compound	symmetry	case	functional	defect formation energy [eV]
Co8Pt	I4/mmm	neutral O interstitial, 27-atom cell, Co-rich	DFT (PBEsol)	-0.2